DFT results

Calculations on Te substituting for Sb in InSb (P3m1) (1 in 18) with AM05 (remark: doubtful: it includes the strain energy of another functional's geometry) yield a substitution energy of -0.13 eV.